Simulation summary

indium (In) (space group I4/mmm, no. 139), (110) surface, film 9.7 angstroms in thickness | r2SCAN | surface energy 0.4 J/m2 [lab value: In (I4/mmm): mean surface energy = 0.63 J/m² (generally measured just below melting point)]
KTl₂Bi (110) surface (space group Fm3̄m, no. 225), film 11.5 angstroms in thickness | PBE+D3 (remark: doubtful: it includes the strain energy of another functional's geometry) | surface energy 0.4 J/m2
Pb₂SSe (100) surface (space group P4/nmm, no. 129), film 8.6 angstroms in thickness | PBEsol | surface energy 0.3 J/m2
WGeSi (space group I4mm), (100) surface, 8.2 Å film | PET-MAD-S 1.6 (machine-learned potential) | surface energy 2.5 J/m2
MgZnTe₂ (112̄0) surface (space group R3m, no. 160), film 6.6 angstroms in thickness | LDA (remark: doubtful: it includes the strain energy of another functional's geometry) | surface energy 0.4 J/m2
In₄GaSb₅ (010) surface (space group Cm, no. 8), film 7.0 angstroms in thickness | PET-MAD-S 1.6 (machine-learned potential) | surface energy 0.5 J/m2
Ti₂HfCN₂ (110) surface (space group I4/mmm, no. 139), film 4.4 angstroms in thickness | PBE (remark: doubtful: it includes the strain energy of another functional's geometry) | surface energy 1.5 J/m2
Sr2MgWO6 (space group I4/m), (100) surface, 8.3 Å film | LDA (remark: doubtful: it includes the strain energy of another functional's geometry) | surface energy 1.7 J/m2
β-NbNO (010) surface, film 7.5 angstroms in thickness | r2SCAN (remark: doubtful: it includes the strain energy of another functional's geometry) | surface energy 3.0 J/m2
PbSnOF₂ (100) surface (space group Pmmn, no. 59), film 8.0 angstroms in thickness | PBE+D3 (remark: doubtful: it includes the strain energy of another functional's geometry) | surface energy 0.4 J/m2
ZrSiC₂ (112̄0) surface (space group R3m, no. 160), film 8.3 angstroms in thickness | PBEsol (remark: doubtful: it includes the strain energy of another functional's geometry) | surface energy 1.6 J/m2
rock-salt barium telluride (110) surface (space group Fm3̄m, no. 225), film 19.7 angstroms in thickness | SevenNet-0 (machine-learned potential) | surface energy 0.4 J/m2
aluminum arsenide (AlAs), (110) surface, film 6.1 angstroms in thickness | PBEsol | surface energy 0.9 J/m2
CrFeSb2 (space group P-3m1), (10-10) surface, 3.4 Å film | PBEsol | surface energy 1.3 J/m2
TaMnGe4 (space group C2/m), (100) surface, 4.1 Å film | PBEsol | surface energy 1.3 J/m2
W₄Mo (110) surface (space group C2/m, no. 12), film 12.7 angstroms in thickness | PBE | surface energy 3.5 J/m2
Ga₂AsSb (112̄0) surface (space group R3m, no. 160), film 6.3 angstroms in thickness | PBE (remark: doubtful: it includes the strain energy of another functional's geometry) | surface energy 0.5 J/m2
cadmium telluride (CdTe), (110) surface, film 7.0 angstroms in thickness | PET-OMAD-S (machine-learned potential) | surface energy 0.3 J/m2
CoPdGe₂ (100) surface (space group P2₁, no. 4), film 14.3 angstroms in thickness | PBEsol | surface energy 1.2 J/m2
CoNiGeSi (110) surface (space group P4mm, no. 99), film 6.6 angstroms in thickness | LDA | surface energy 1.3 J/m2
Hf₆CN₅ (100) surface (space group C2/m, no. 12), film 6.8 angstroms in thickness | PET-OMat-S (machine-learned potential) | surface energy 1.1 J/m2
ZrTiS₂ (110) surface (space group P4mm, no. 99), film 7.4 angstroms in thickness | PET-OMat-S (machine-learned potential) | surface energy 0.5 J/m2
tantalum phosphide (TaP) (space group P6̄m2, no. 187), (112̄0) surface, film 9.9 angstroms in thickness | WC (remark: doubtful: it includes the strain energy of another functional's geometry) | surface energy 2.9 J/m2
ZrO2 (space group P42/nmc), (100) surface, 7.2 Å film | LAK (remark: doubtful: it includes the strain energy of another functional's geometry) | surface energy 1.2 J/m2 [lab value: ZrO2 (tetragonal, P42/nmc): mean surface energy = 0.9 J/m² (nanostructure, surface enthalpy, nanocrystalline samples, area from XRD crystallite size, oxide melt solution calorimetry)]
cubic tantalum monocarbide (001) surface, film 8.9 angstroms in thickness | PBEsol | surface energy 1.8 J/m2 [lab value: TaC (phase not stated): mean surface energy = 1.29 J/m² (1373 K)]
Cd₂SSe (110) surface (space group P4/mmm, no. 123), film 13.8 angstroms in thickness | PBEsol | surface energy 0.3 J/m2
SnSiO₄ (010) surface (space group P2₁2₁2, no. 18), film 7.4 angstroms in thickness | WC (remark: doubtful: it includes the strain energy of another functional's geometry) | surface energy 1.4 J/m2
molybdenum (Mo), (111) surface, film 9.9 angstroms in thickness | PET-MAD-S 1.6 (machine-learned potential) | surface energy 3.2 J/m2 [lab value: Mo (Im-3m): mean surface energy = 2.6 J/m²]
RuFe2Ni (space group P4/mmm), (110) surface, 6.3 Å film | PBEsol | surface energy 2.5 J/m2
CdInAlO4 (space group R3m), (11-20) surface, 5.0 Å film | PW91 (remark: doubtful: it includes the strain energy of another functional's geometry) | surface energy 1.0 J/m2
Ga₄AlSb₅ (100) surface (space group Imm2, no. 44), film 6.5 angstroms in thickness | r2SCAN | surface energy 0.6 J/m2
cubic palladium diselenide (110) surface, film 6.6 angstroms in thickness | SevenNet-0 (machine-learned potential) | surface energy 0.2 J/m2